crystal	system	functional	remark	ionization potential [eV]
gallium(II) selenide	two-dimensional (2D) nanosheet	hybrid DFT (HSE06)	-	6.38
MoSeTe	two-dimensional (2D) nanosheet, parallel bilayer, Te-on-Mo stacking	PBE+D3(BJ)	doubtful	5.46